Calculated properties

rev-vdW-DF2 run on Al(CH3)3 adsorbed on Al-terminated θ-CuAl2(001) precovered with 1.1 iPr-amd per nm², 1.83 nm² cell, iPr-amd: N,N'-diisopropylacetamidinate (remark: this method missed its lab check on clean surfaces) finished: adsorption energy (negative values indicate binding) = -0.99 eV
rev-vdW-DF2 run on bilayer of SnSSe (S-Sn-Se from the bottom) on SnSSe (Se-Sn-S from the bottom) in AcB CbA stacking, stacking listed bottom to top, anions in uppercase (remark: not checked against measurements) finished: valence band maximum with respect to the top-surface vacuum level = -6.182 eV, CB edge position vs. top vacuum level = -5.537 eV
HSE06 on r²SCAN geometries run on amorphous In-Ga-Zn oxide (In:Ga:Zn = 5:1:3), O atom (bonded to 2 In and 1 Ga; 3.09 Å from the defect) at an O vacancy (charge 0; the missing O was bonded to 2 In and 2 Zn; nearest metals Zn at 1.6 Å, Zn at 1.7 Å, In at 2.0 Å, In at 2.3 Å and Ga at 3.3 Å) (remark: such values missed their lab check; a learned potential made the glass; the structure isn't a minimum in HSE06) finished: ¹⁷O quadrupolar coupling constant C_Q = 2.88 MHz
CCSD(T) with measured sublimation enthalpies run on reaction Rh(EtCp)(chd)(g) + 7/2 N2H4(g) → Rh(s) + C6H6(g) + 7 HCN(g) + 9 H2(g), chd: 1,3-cyclohexadiene finished: reaction enthalpy at 298 K = 5.04 eV
rev-vdW-DF2 run on HCO adsorbed on Ru(0001) precovered with 4.9 C2H5 per nm², 1.02 nm² cell (remark: this method missed its lab check on clean surfaces; the layer has a lower arrangement that the search missed; the search may have missed a lower arrangement of the layer) finished: formation energy referenced to gas-phase CH₄, H₂O and H₂ = 1.22 eV
HSE06 on r²SCAN geometries run on amorphous In-Ga-Zn oxide (In:Ga:Zn = 4:1:1), In atom (bonded to 6 O; 2.68 Å from the defect) at interstitial H (charge +1; as a hydroxyl; nearest metals In at 2.7 Å, Zn at 2.7 Å, Zn at 2.8 Å, In at 2.8 Å and In at 2.9 Å) (remark: such values missed their lab check, which had only other elements; a learned potential made the glass) finished: ¹¹⁵In C_Q = -170 MHz
HSE06 on r²SCAN+rVV10 geometries run on bilayer of GaSe-type Ga2SeTe (Se-Ga-Ga-Te from the bottom) on SnSe2 in AbC BaaB stacking, atomic planes listed from the bottom, A/B/C for anions, layers strained to share one in-plane unit cell (remark: not checked against measurements) finished: calculated band gap = 0.54 eV
dielectric-dependent r²SCAN hybrid on r²SCAN geometries run on GaP (space group F4̄3m), Si_P at the Ga core of the 30° Shockley partial dislocation, Burgers vector 1/6⟨112⟩, line along ⟨110⟩, glide plane (111), core structure: glide set, with its core atoms paired along the line, one defect per 15.4 Å of line (remark: the same calculation in r2SCAN missed its lab check in Si; includes the potential of a charged line, which depends on the cell) finished: segregation energy to the dislocation for charge state -1, sign chosen so that positive means attraction = 0.14 eV
DLPNO-CCSD(T)/CBS//B3LYP-D4 plus ωB97M-V/SMD solvation run on Ge–Si oxidation reaction between ClO⁻ and the GeH₃–SiH₃ molecular cluster model of SiGe in aqueous solution, concerted oxidation with 3 additional explicit waters, etchant concentration 1 mol L⁻¹ (remark: this method missed its lab check; the change with temperature is unreliable; only the oxidant's O transfer was searched, and its Cl transfer may be much faster; ωB97M-V's barriers for Ge and SiGe are far above those from measured etch rates) finished: log10(k_Eyring/s⁻¹) per bond at 80 °C with 1 mol/L etchant = 2.6
PBEsol ΔSCF on HSE06 geometries run on Al₂SiO₅/GaN(0001), N atom (bonded to 1 Si at 1.71 Å and 3 Ga at 2.00 to 2.13 Å; bonded to the added Si; 1.5 Å into the GaN from the interface at the Ga face (0001) of GaN) at a Ga dangling bond (backed by three N) with Si in place of the Ga (charge +2; 1.4 Å into the GaN from the interface at the Ga face (0001) of GaN) in a stack (remark: atoms' shifts narrowly missed their lab check; one small model of the interface) finished: N 1s binding energy minus its average over interior sites of the GaN without the defect = 1.74 eV, nitrogen 1s chemical shift excluding final-state screening, referred to the average photoemission line inside the GaN without the defect = 1.63 eV, screening part of ΔBE(N 1s) vs. avg. BE inside defect-free GaN = 0.11 eV
RPBE on rescaled r²SCAN geometries run on CoSi₂ (space group Fm3̄m), helium at an interstitial site, most favorable site, He coordination: 8 Si + 6 Co, reference state: He(g) (remark: not checked against measurements) finished: heat of solution without zero-point correction = 2.07 eV, zero-point-corrected dissolution energy (zero-point term from r²SCAN) = 2.20 eV
r²SCAN run on TiBaO₃(100) surface (space group P4mm), tetragonal perovskite structure, 15.9 Å slab, relaxed in the 1×1 cell, cut between atomic planes 1.99 Å apart, with Ti and O outermost on one side and Ba and O on the other (remark: in r2SCAN the structure is unstable, or nearly so, even before it's strained; may depend on the slab's thickness; may be a surface state) finished: ionization potential of the side terminated by Ti and O = 5.93 eV, ionization potential of the side terminated by Ba and O = 2.22 eV
optB86b-vdW run on bilayer of GaSe-type GaInS2 (S-Ga-In-S from the bottom) on PtSe2 in AbC CaaC stacking, atomic planes listed from the bottom, A/B/C for anions, layers strained to share one in-plane unit cell (remark: not checked against measurements; sensitive to the choice of valence shells) finished: energy relative to AbC AbbA stacking = 88.99 meV per unit cell, interlayer gap Δz between the interfacial atomic planes = 3.736 Å
HSE06 run on alpha-Al₂O₃ (space group R3̄c), complex of aluminum-site magnesium and aluminum-site magnesium, global-minimum configuration found for each charge state (remark: the spin is unsure; the supercell may bias an open shell's anisotropy; not checked against measurements) finished: ΔE^f (q = +1, E_F = E_v, hydrostatic, ΔV/V_0 = -1.5%) = 280 meV, ΔE^f (q = +1, E_F = E_v, hydrostatic, ΔV/V_0 = +1.5%) = -283 meV, E_form(ε = -1%) − E_form(ε = 0), uniaxial σ ∥ [100], q = +1, E_F = E_V, lowest-energy orientation = 90 meV, E_form(ε = +1%) − E_form(ε = 0), uniaxial σ ∥ [100], q = +1, E_F = E_V, lowest-energy orientation = -118 meV
r²SCAN+rVV10 run on initially bare Ag(111), after adsorbing 1.2 O per nm², removal of one surface atom as Ag(g), 0.86 nm² cell (remark: not checked against measurements; an upper bound) finished: removal energy at the easiest site found, with any ligands taken from the surface = 3.78 eV
r²SCAN run on clean TiN(100) after replacing N with 3 Cl at 2.8 nm⁻², recoil ejection of Cl from the surface, chlorine at a depth of 1.02 Å from the slab's highest atom, attached through 3 Cl–Ti bonds, recoiling perpendicularly outward, 0 K, 0.71 nm² cell finished: mean length of its Cl-Ti bonds to the surface before the kick = 2.66 Å, Bader partial charge on the recoil chlorine atom before it is kicked = -0.70 e, average Bader charge on the bonded Ti neighbours prior to recoil = 1.66 e